Mg3ZnSe4 (P-43m) (temperature: 900, bands: hse06, doping: 19) was studied in Boltzmann transport with scattering in proportion to the density of states (r2SCAN's bands fitted to HSE06's, with spin-orbit coupling), where its thermoelectric power for 10¹⁹ electrons/cm³ at 900 K in the DOS scattering model equals -182 μV/K and its thermopower at 900 K for 10¹⁹ cm⁻³ hole doping with a scattering rate proportional to the density of states equals 465 μV/K. Within Boltzmann transport with scattering in proportion to the density of states (r2SCAN's bands fitted to HSE06's, with spin-orbit coupling), monoclinic SrBiO3 (P21/c, #14) (temperature: 900, bands: hse06, doping: 19) is found to have a thermoelectric power for 10¹⁹ electrons/cm³ at 900 K in the DOS scattering model of -266 μV/K and a thermopower at 900 K for 10¹⁹ cm⁻³ hole doping with a scattering rate proportional to the density of states of 517 μV/K. Within Boltzmann transport with scattering in proportion to the density of states (r2SCAN's bands fitted to HSE06's, with spin-orbit coupling), tetragonal ZnBeSe2 (I-42d, #122) (temperature: 900, bands: hse06, doping: 19) is found to have a thermoelectric power for 10¹⁹ electrons/cm³ at 900 K in the DOS scattering model of -284 μV/K and a thermopower at 900 K for 10¹⁹ cm⁻³ hole doping with a scattering rate proportional to the density of states of 387 μV/K. Within scattering in proportion to the density of states in r2SCAN with spin-orbit coupling, rhombohedral CdGa4Sb4S (R3m, #160) (temperature: 900, doping: 19) is found to have a thermoelectric power for 10¹⁹ electrons/cm³ at 900 K in the DOS scattering model of -37 μV/K and a thermopower at 900 K for 10¹⁹ cm⁻³ hole doping with a scattering rate proportional to the density of states of -81 μV/K. monoclinic Pb2Bi2O2S3 (C2/m, #12) (temperature: 900, bands: hse06, doping: 19) was studied in Boltzmann transport with scattering in proportion to the density of states (r2SCAN's bands fitted to HSE06's, with spin-orbit coupling), where its thermoelectric power for 10¹⁹ electrons/cm³ at 900 K in the DOS scattering model equals -322 μV/K and its thermopower at 900 K for 10¹⁹ cm⁻³ hole doping with a scattering rate proportional to the density of states equals 423 μV/K. Zn3Te2Se (Imm2) (temperature: 900, bands: hse06, doping: 19) was studied in Boltzmann transport with scattering in proportion to the density of states (r2SCAN's bands fitted to HSE06's, with spin-orbit coupling), where its thermoelectric power for 10¹⁹ electrons/cm³ at 900 K in the DOS scattering model equals -135 μV/K and its thermopower at 900 K for 10¹⁹ cm⁻³ hole doping with a scattering rate proportional to the density of states equals 309 μV/K. monoclinic Cu2Ga2TeS3 (C2, #5) (temperature: 900, bands: hse06, doping: 19) was studied in Boltzmann transport with scattering in proportion to the density of states (r2SCAN's bands fitted to HSE06's, with spin-orbit coupling), where its thermoelectric power for 10¹⁹ electrons/cm³ at 900 K in the DOS scattering model equals -172 μV/K and its thermopower at 900 K for 10¹⁹ cm⁻³ hole doping with a scattering rate proportional to the density of states equals 403 μV/K. chalcopyrite AgGaTe2 (temperature: 900, bands: hse06, doping: 19) was studied in Boltzmann transport with scattering in proportion to the density of states (r2SCAN's bands fitted to HSE06's, with spin-orbit coupling), where its thermoelectric power for 10¹⁹ electrons/cm³ at 900 K in the DOS scattering model equals -103 μV/K and its thermopower at 900 K for 10¹⁹ cm⁻³ hole doping with a scattering rate proportional to the density of states equals 292 μV/K. Within Boltzmann transport with scattering in proportion to the density of states (r2SCAN's bands fitted to HSE06's, with spin-orbit coupling), rhombohedral Ba4ZrO6 (R-3c, #167) (temperature: 900, bands: hse06, doping: 19) is found to have a thermoelectric power for 10¹⁹ electrons/cm³ at 900 K in the DOS scattering model of -629 μV/K and a thermopower at 900 K for 10¹⁹ cm⁻³ hole doping with a scattering rate proportional to the density of states of 461 μV/K. triclinic Bi3W2SbO12 (P1, #1) (temperature: 900, doping: 19) was studied in scattering in proportion to the density of states in r2SCAN, where its thermoelectric power for 10¹⁹ electrons/cm³ at 900 K in the DOS scattering model equals -523 μV/K and its thermopower at 900 K for 10¹⁹ cm⁻³ hole doping with a scattering rate proportional to the density of states equals 522 μV/K. Ge2TeSe (R3m) (temperature: 900, bands: hse06, doping: 19) was studied in Boltzmann transport with scattering in proportion to the density of states (r2SCAN's bands fitted to HSE06's, with spin-orbit coupling), where its thermoelectric power for 10¹⁹ electrons/cm³ at 900 K in the DOS scattering model equals -305 μV/K and its thermopower at 900 K for 10¹⁹ cm⁻³ hole doping with a scattering rate proportional to the density of states equals 312 μV/K. cubic La3Au3Sb4 (I-43d, #220) (temperature: 900, bands: hse06, doping: 19) was studied in Boltzmann transport with scattering in proportion to the density of states (r2SCAN's bands fitted to HSE06's, with spin-orbit coupling), where its thermoelectric power for 10¹⁹ electrons/cm³ at 900 K in the DOS scattering model equals -290 μV/K and its thermopower at 900 K for 10¹⁹ cm⁻³ hole doping with a scattering rate proportional to the density of states equals 155 μV/K. tetragonal Ba3Hf2O7 (I4/mmm, #139) (temperature: 900, bands: hse06, doping: 19) was studied in Boltzmann transport with scattering in proportion to the density of states (r2SCAN's bands fitted to HSE06's, with spin-orbit coupling), where its thermoelectric power for 10¹⁹ electrons/cm³ at 900 K in the DOS scattering model equals -426 μV/K and its thermopower at 900 K for 10¹⁹ cm⁻³ hole doping with a scattering rate proportional to the density of states equals 640 μV/K.